With scalar-relativistic ωB97M-V, we obtain for an isolated neutral Ni–Pt atom pair (lowest electronic state found, relative to the separated-atom limit) (remark: not checked against measurements; lacks spin-orbit coupling, which matters here) an interaction energy (1 Å apart) of 154.7 eV, an interaction energy (1.1 Å apart) of 95.01 eV, an interaction energy (1.2 Å apart) of 58.58 eV, an interaction energy (1.3 Å apart) of 35.98 eV, an interaction energy (1.4 Å apart) of 21.71 eV and an interaction energy (1.5 Å apart) of 12.50 eV.
With scalar-relativistic PBE0, we obtain for an isolated neutral Y–W atom pair (lowest electronic state found, relative to the separated-atom limit) (remark: not checked against measurements; lacks spin-orbit coupling, which matters here) an interaction energy (1.1 Å apart) of 138.4 eV, an interaction energy (1.2 Å apart) of 86.68 eV, an interaction energy (1.3 Å apart) of 53.99 eV, an interaction energy (1.4 Å apart) of 32.88 eV, an interaction energy (1.5 Å apart) of 19.43 eV and an interaction energy (1.6 Å apart) of 10.99 eV.
With scalar-relativistic CCSD(T), we obtain for an isolated neutral S–Fe atom pair (lowest electronic state found, relative to the separated-atom limit) (remark: not checked against measurements) an interaction energy (1.1 Å apart) of 35.86 eV, an interaction energy (1.2 Å apart) of 22.14 eV, an interaction energy (1.3 Å apart) of 13.16 eV, an interaction energy (1.4 Å apart) of 7.120 eV, an interaction energy (1.5 Å apart) of 3.105 eV and an interaction energy (1.6 Å apart) of 0.136 eV.
Calculations on an isolated neutral H–Zr atom pair (lowest electronic state found, relative to the separated-atom limit) with scalar-relativistic LDA (remark: not checked against measurements) yield an interaction energy (0.6 Å apart) of 63.91 eV, an interaction energy (0.7 Å apart) of 37.94 eV, an interaction energy (0.8 Å apart) of 22.71 eV, an interaction energy (0.9 Å apart) of 13.48 eV, an interaction energy (1 Å apart) of 7.626 eV and an interaction energy (1.1 Å apart) of 3.789 eV.
Calculations on an isolated neutral Mg–Zr atom pair (lowest electronic state found, relative to the separated-atom limit) with scalar-relativistic Hartree-Fock (remark: not checked against measurements) yield an interaction energy (0.5 Å apart) of 993.4 eV, an interaction energy (0.6 Å apart) of 554.6 eV, an interaction energy (0.7 Å apart) of 329.4 eV, an interaction energy (0.8 Å apart) of 211.2 eV, an interaction energy (0.9 Å apart) of 144.0 eV and an interaction energy (1 Å apart) of 100.5 eV.
With scalar-relativistic ωB97M-V, we obtain for an isolated neutral He–Nb atom pair (lowest electronic state found, relative to the separated-atom limit) (remark: not checked against measurements) an interaction energy (0.07 Å apart) of 9747.0 eV, an interaction energy (0.1 Å apart) of 5696.3 eV, an interaction energy (0.125 Å apart) of 3946.4 eV, an interaction energy (0.15 Å apart) of 2859.6 eV, an interaction energy (0.2 Å apart) of 1662.0 eV and an interaction energy (0.25 Å apart) of 1074.4 eV.
With scalar-relativistic ωB97M-V, we obtain for an isolated neutral Cl–Sc atom pair (lowest electronic state found, relative to the separated-atom limit) (remark: not checked against measurements) an interaction energy (1.6 Å apart) of 3.082 eV, an interaction energy (1.8 Å apart) of -1.931 eV and an interaction energy (2 Å apart) of -3.969 eV.
With scalar-relativistic ωB97M-V, we obtain for an isolated neutral Al–Cs atom pair (lowest electronic state found, relative to the separated-atom limit) (remark: not checked against measurements) an interaction energy (2 Å apart) of 4.912 eV, an interaction energy (2.2 Å apart) of 2.438 eV, an interaction energy (2.4 Å apart) of 1.055 eV, an interaction energy (2.6 Å apart) of 0.265 eV and an interaction energy (2.8 Å apart) of -0.168 eV.
Calculations on an isolated neutral Ni–Pb atom pair (lowest electronic state found, relative to the separated-atom limit) with scalar-relativistic r2SCAN (remark: not checked against measurements) yield an interaction energy (0.35 Å apart) of 8089.5 eV, an interaction energy (0.4 Å apart) of 5538.1 eV, an interaction energy (0.45 Å apart) of 3918.7 eV, an interaction energy (0.5 Å apart) of 2824.2 eV, an interaction energy (0.6 Å apart) of 1494.8 eV and an interaction energy (0.7 Å apart) of 832.1 eV.
Calculations on an isolated pair of neutral Fe and Ir atoms (lowest electronic state found, relative to the separate atoms) with scalar-relativistic LDA (remark: not checked against measurements) yield an interaction energy (0.7 Å apart) of 712.8 eV, an interaction energy (0.8 Å apart) of 398.1 eV and an interaction energy (0.9 Å apart) of 228.9 eV.
With scalar-relativistic CCSD(T), we obtain for an isolated neutral Kr–Pd atom pair (lowest electronic state found, relative to the separated-atom limit) (remark: not checked against measurements) an interaction energy (0.45 Å apart) of 3398.6 eV, an interaction energy (0.5 Å apart) of 2430.2 eV, an interaction energy (0.6 Å apart) of 1351.2 eV, an interaction energy (0.7 Å apart) of 811.8 eV, an interaction energy (0.8 Å apart) of 501.1 eV and an interaction energy (0.9 Å apart) of 307.1 eV.
Calculations on an isolated pair of neutral P and Ca atoms (lowest electronic state found, relative to the separate atoms) with scalar-relativistic MP2 (remark: not checked against measurements) yield an interaction energy (1 Å apart) of 81.51 eV, an interaction energy (1.1 Å apart) of 52.25 eV, an interaction energy (1.2 Å apart) of 33.98 eV, an interaction energy (1.3 Å apart) of 22.61 eV, an interaction energy (1.4 Å apart) of 15.42 eV and an interaction energy (1.5 Å apart) of 10.73 eV.
With scalar-relativistic MP2, we obtain for an isolated pair of neutral Sc and Sn atoms (lowest electronic state found, relative to the separate atoms) (remark: not checked against measurements) an interaction energy (2.2 Å apart) of 0.281 eV and an interaction energy (2.4 Å apart) of -0.644 eV.
With scalar-relativistic PBE0, we obtain for an isolated neutral He–As atom pair (lowest electronic state found, relative to the separated-atom limit) (remark: not checked against measurements) an interaction energy (1.3 Å apart) of 4.375 eV, an interaction energy (1.4 Å apart) of 3.358 eV, an interaction energy (1.5 Å apart) of 2.731 eV, an interaction energy (1.6 Å apart) of 2.342 eV, an interaction energy (1.8 Å apart) of 1.714 eV and an interaction energy (2 Å apart) of 0.954 eV.
Calculations on an isolated pair of neutral Rh and Au atoms (lowest electronic state found, relative to the separate atoms) with scalar-relativistic CCSD(T) (remark: not checked against measurements) yield an interaction energy (0.4 Å apart) of 7993.0 eV, an interaction energy (1 Å apart) of 269.5 eV, an interaction energy (1.1 Å apart) of 169.9 eV, an interaction energy (1.2 Å apart) of 109.2 eV, an interaction energy (1.3 Å apart) of 70.27 eV and an interaction energy (1.4 Å apart) of 45.09 eV.
With scalar-relativistic ωB97M-V, we obtain for an isolated neutral Ne–Lu atom pair (lowest electronic state found, relative to the separated-atom limit) (remark: not checked against measurements) an interaction energy (2 Å apart) of 1.271 eV, an interaction energy (2.2 Å apart) of 0.708 eV, an interaction energy (2.4 Å apart) of 0.412 eV, an interaction energy (2.6 Å apart) of 0.246 eV, an interaction energy (2.8 Å apart) of 0.147 eV and an interaction energy (3 Å apart) of 0.085 eV.